Simulation summary

Formula; Space group; Theory; Result
Pt2CuSi4 (platinum copper silicide); #166; DFT (r2SCAN); "DOS(EF) (with SOC) 0.30 per eV per atom; cohesion energy calculated with SO coupling 5.01 eV per atom"
Sr2Pd4BiAs3 (strontium palladium bismuth arsenide); #115; DFT (r2SCAN); DOS(EF) (with SOC) 0.47 per eV per atom